First-principles data

When a zinc dopant on a bismuth site (ZnBi) in Bi₂Ge₃O₉ (P6₃/m) is calculated with r2SCAN, against HSE06's band edges, the defect's acceptor level, above the valence-band top is 0.93 eV, the defect's deepest level, from the nearer band edge is 0.93 eV, the peak of the defect's emission is 2.00 eV and the defect's classical barrier to capture is 0.63 eV.

When ZrMoGe (Pnma) is calculated with r2SCAN+rVV10, the formation energy is -0.7 eV per atom.

We ran r2SCAN+rVV10 on BaSnSb₂ (I4/mcm) and found that its net magnetic moment is 0.0 μB per atom.

When Pd₅Au₂Ga (I4/mmm) is calculated with r2SCAN, the bulk modulus is 172 GPa.

When GaAlN₂ (Pna2₁) is calculated with HSE06, the calculated least direct gap is 4.40 eV, the density is 4.76 g/cm³ and the energy above competing phases is 2 meV/atom.

When a (311)-oriented surface of K₂AgP (Cmcm) is calculated with r2SCAN (remark: perhaps lowered by a distortion), the surface energy is 0.5 J/m².

We ran r2SCAN+U on CoSnF6 (R-3) and found that its shear modulus is 26 GPa and its Young's modulus is 59 GPa.

When ScGe₃ (Cmcm) is calculated with r2SCAN, the bulk modulus is 86 GPa.

We ran r2SCAN on a (110)-oriented surface of inverse spinel magnesium indium oxide (Imma) and found that its ionization potential is 5.6 eV.

We ran evGW0 from r2SCAN on SiSe (Cmc21) and found that its least direct gap by evGW0 is 1.80 eV.

We ran r2SCAN on Sc₃AgN (Imma) (elements: metals) and found that its energy of the cheapest swap of two unlike atoms is 3.95 eV.

When a (010)-oriented surface of Zr₃Co₂Ge₃ (Cmcm) is calculated with r2SCAN, the surface energy is 1.5 J/m².

We ran r2SCAN+rVV10 on ZnBe2S3 (Fdd2) and found that its net magnetic moment is 0.0 μB per atom.

We ran r2SCAN on RbPt₄Si₄ (I4/m) and found that its density is 9.82 g/cm³, its energy above competing phases is -70 meV/atom, its cohesive energy is 5.40 eV/atom and its states at Fermi level is 0.12 per eV per atom.

We ran r2SCAN+rVV10 on BaCr2O4 (P21/m) and found that its net magnetic moment is 0.0 μB per atom.

We ran r2SCAN on melilite-type Sr₂MnGe₂OS₆ and found that its bulk modulus is 46 GPa.